{"compound": "R-Nb2O5", "space_group": "C2/m", "system": "p-type carriers", "method": "HSE06 + SOC", "S (300 K, doping 1e+18 cm⁻³) [μV K⁻¹]": 669, "S (300 K, doping 1e+19 cm⁻³) [μV K⁻¹]": 471, "S (300 K, doping 1e+20 cm⁻³) [μV K⁻¹]": 276, "S (300 K, doping 1e+21 cm⁻³) [μV K⁻¹]": 113}
{"compound": "monoclinic TlVO2(SO4)·3H2O", "space_group": "P2_1", "system": "conduction electrons", "method": "r²SCAN + SOC", "remark": "The electrons are so heavy that they may hop rather than move in bands, which the calculation assumes", "S (600 K, doping 1e+18 cm⁻³) [μV K⁻¹]": -788, "S (600 K, doping 1e+19 cm⁻³) [μV K⁻¹]": -590, "S (600 K, doping 1e+20 cm⁻³) [μV K⁻¹]": -391, "S (600 K, doping 1e+21 cm⁻³) [μV K⁻¹]": -188}
{"compound": "chalcopyrite MgSnAs2", "method": "r²SCAN", "hole Fröhlich polaron binding energy [meV]": 8, "Fröhlich polaron binding energy Ep (electron) [meV]": 4}
{"compound": "orthorhombic Sr3CaS4", "space_group": "Cmmm", "system": "at T = 300 K", "method": "r²SCAN+rVV10", "phonon frequency below which 50% of the heat is carried [cm^-1]": 56, "phonon frequency below which 90% of the heat is carried [cm^-1]": 140}